First-principles data

Compound & Symmetry & System & Method & Result \\
\hline
MgGdNi4 & F-43m & - & PBEsol & N(E) within ~0.4 eV of E_F 0.852 states/eV per atom; spin polarisation near the Fermi level 5.66 %; highest spin magnetic moment among all atomic sites 6.808 Bohr magnetons \\
BaFe2Al9 & P6/mmm & Fe-site Ga (Ga(Fe)), 1 in 4 & LDA & N(E) within ~0.4 eV of E_F 0.308 states/eV per atom \\
TiNbRu4Al2 & R-3m & neutral B interstitial, 32-atom cell & PBE & N(E) within ~0.4 eV of E_F 0.226 states/eV per atom \\
Ca2Si3C & R32 & neutral Ca vacancy (V(Ca)) (next to 2 C, 6 Ca and 12 Si), 24-atom cell & LDA & N(E) within ~0.4 eV of E_F 0.301 states/eV per atom \\